| Compound | Space group | Functional | Surface energy [J/m2] |
|---|---|---|---|
| CuHgInTe₃(312̄) surface | Cm | r2SCAN+rVV10 | 0.4 |